Q: What does DFT (r2SCAN) give for YAlN2 (P3m1)?
A: The mean electron effective mass is 0.32 electron masses.